According to LDA, a 6-layer stack of H-MoTe2 in AbA BcB CaC AbA BcB CaC stacking (atomic planes listed from the bottom, A/B/C for anions and a/b/c for cations) (remark: not checked against measurements; the LDA lacks long-range dispersion) has an interlayer binding energy per unit area per interface of 13.66 meV/Å^2.

According to LDA, multilayer WSe<sub>2</sub> (N = 5) with layer sequence AbA BcB AbA CaC AcA (atomic planes listed from the bottom, A/B/C for anions and a/b/c for cations) (remark: not checked against measurements; the LDA lacks long-range dispersion) has an interlayer binding energy per unit area per interface of 12.69 meV/Å^2.

At the r²SCAN+rVV10 level, a 5-layer stack of BN in Ab Bc Ab Bc Ab stacking (atomic planes listed from the bottom, A/B/C for anions and a/b/c for cations) (remark: not checked against measurements) shows an interlayer binding energy per unit area per interface of 21.54 meV/Å^2.

According to r²SCAN+rVV10, R-stacked bilayer MoS<sub>2</sub> sliding from the AbA BcB to the AbA CaC configuration (atomic planes listed from the bottom, A/B/C for anions and a/b/c for cations) (remark: not checked against measurements) has an E<sub>b</sub> of 21.47 meV/Å^2, an E<sub>barrier</sub> for interlayer sliding of 14.51 meV per unit cell, an area-normalized sliding barrier of 1.666 meV/Å^2, a peak interlayer shear stress τ<sub>max</sub> of 461 MPa, a 2D elastic tensor component C<sub>11</sub> of one layer of 144.5 N/m and a 2D elastic tensor component C<sub>12</sub> of one layer of 36.0 N/m.

At the LDA level, monolayer SnSe<sub>2</sub> on monolayer GaSe in parallel alignment, on sliding from AbbA BcA to AbbA CaB registry (bottom-up stacking notation, uppercase anions, strained into a commensurate 1×1 cell) (remark: not checked against measurements; the LDA lacks long-range dispersion) shows an interlayer binding energy (in AbbA BcA stacking) of 10.41 meV/Å².

At the optB86b-vdW level, an antiparallel bilayer of HfS2 on ZrS2 sliding from AbC AcB to AbC BaC stacking (sites lettered from the bottom, anions in capitals, strained to a common lattice) (remark: not checked against measurements; sensitive to the choice of valence shells) shows an interlayer binding energy (in AbC AcB stacking) of 20.86 meV/Å², a sliding barrier (out of AbC AcB stacking) of 12.88 meV per unit cell, a sliding barrier per area (out of AbC AcB stacking) of 1.127 meV/Å², a sliding barrier (out of AbC BaC stacking) of 10.55 meV per unit cell and a peak interlayer shear stress (out of AbC AcB stacking) of 262 MPa.

According to r²SCAN+rVV10, monolayer GaS on a polar monolayer of α-In2Se3 (2×2 on √3×√3 cells, rotated by 30°, the polar layer strained to fit, the polar layer's dipole towards GaS, which lies on its fourfold side) (remark: not checked against measurements) has an E<sub>b</sub> of 11.64 meV/Å^2, a d<sub>int</sub> (distance between the layers' facing atomic planes) of 3.470 Å, an electric potential of the vacuum above relative to the vacuum below of 1.347 V and a sheet density of electrons donated to GaS by the polar layer of -0.83 ×10¹² cm⁻².

At the optB86b-vdW level, bilayer α-In<sub>2</sub>Se<sub>3</sub> with oppositely polarized layers (tetrahedral sides outward) sliding from AbBcA BaCcB into AbBcA CbAaC registry (-1% in-plane biaxial strain, sites labeled bottom to top, uppercase for anions and lowercase for cations) (remark: not checked against measurements; a layer's own planes slip at some shifts, so it may keep its form only by symmetry; sensitive to the choice of valence shells) shows an E<sub>b</sub> of 20.15 meV/Å^2 and a peak interlayer shear stress τ<sub>max</sub> of 350 MPa.

According to rev-vdW-DF2, a 0°-aligned HfSe<sub>2</sub>-on-ZrSe<sub>2</sub> heterobilayer shifting laterally from AbC AbC to AbC BcA registry (bottom-up stacking notation, uppercase anions, strained into a commensurate 1×1 cell) (remark: not checked against measurements; sensitive to the choice of valence shells) has an interlayer binding energy (in AbC AbC stacking) of 20.43 meV/Å², a sliding barrier (out of AbC AbC stacking) of 38.56 meV per unit cell, a sliding barrier per area (out of AbC AbC stacking) of 3.165 meV/Å², a sliding barrier (out of AbC BcA stacking) of 2.28 meV per unit cell and a peak interlayer shear stress (out of AbC AbC stacking) of 554 MPa.

According to rev-vdW-DF2, single-layer Bi<sub>2</sub>Se<sub>3</sub> on top of polar single-layer α-In<sub>2</sub>Se<sub>3</sub> ((1×1)/(1×1) heterostructure, polar layer lattice-matched by strain and polarized away from the Bi<sub>2</sub>Se<sub>3</sub> on its six-coordinate side) (remark: not checked against measurements) has an E<sub>b</sub> of 19.51 meV/Å^2 and a d<sub>int</sub> (distance between the layers' facing atomic planes) of 2.690 Å.

At the optB86b-vdW level, a parallel bilayer of GaSe-type AlTe on InSe sliding from AbbA BccB to AbbA CaaC stacking (bottom-up stacking notation, uppercase anions, strained into a commensurate 1×1 cell) (remark: not checked against measurements; sensitive to the choice of valence shells) shows an interlayer binding energy (in AbbA BccB stacking) of 18.84 meV/Å², a sliding barrier (out of AbbA BccB stacking) of 19.84 meV per unit cell, a sliding barrier per area (out of AbbA BccB stacking) of 1.395 meV/Å², a sliding barrier (out of AbbA CaaC stacking) of 18.71 meV per unit cell and a peak interlayer shear stress (out of AbbA BccB stacking) of 295 MPa.

At the LDA level, R-stacked bilayer WS<sub>2</sub> sliding from the AbA BcB to the AbA CaC configuration (+2% in-plane biaxial strain, sites labeled bottom to top, uppercase for anions and lowercase for cations) (remark: not checked against measurements; the LDA lacks long-range dispersion) shows an E<sub>b</sub> of 12.39 meV/Å^2.